With r2SCAN, we obtain for the tetragonal ScZn4Mg11S16 (001) surface [No. 139] a specific surface energy of 0.49 J m⁻².
With r2SCAN, we obtain for the monoclinic Ta8Na3N12 (13-3) surface [No. 12] a specific surface energy of 1.10 J m⁻².
With r2SCAN+rVV10, we obtain for the rhombohedral ThYN2 (10-17) surface [No. 166] a specific surface energy of 1.60 J m⁻².
With r2SCAN, we obtain for the orthorhombic Cs3PS4 (111) surface [No. 62] a specific surface energy of 0.19 J m⁻².
Calculations on the orthorhombic Au2PdZr (010) surface [No. 59] with r2SCAN yield a specific surface energy of 1.44 J m⁻².
Calculations on the (11-20) surface of TlGa3Mo3O11 [P63mc] with r2SCAN yield a specific surface energy of 1.55 J m⁻².
With r2SCAN+rVV10, we obtain for the orthorhombic Bi2Ru (110) surface [No. 58] a specific surface energy of 1.20 J m⁻².
With r2SCAN+rVV10, we obtain for the rhombohedral Rh2Si3Te3 (0001) surface [No. 148] a specific surface energy of 0.98 J m⁻².
With r2SCAN, we obtain for the tetragonal TlNa14 (310) surface [No. 136] a specific surface energy of 0.25 J m⁻².
Calculations on the (331) face of cubic carbon (C) [No. 227] with r2SCAN yield a specific surface energy of 5.20 J m⁻². When C (diamond, Fd-3m) is measured, the surface energy is 5 J/m² (freshly cleaved, rounded value).
Calculations on the (10-2) surface of AgIn7Ge7O24(SO4) [P1] with r2SCAN (remark: may be polar) yield a specific surface energy of 1.06 J m⁻².
With r2SCAN+rVV10, we obtain for the (130) surface of KBa3SbTe2 [Cc] a specific surface energy of 0.56 J m⁻².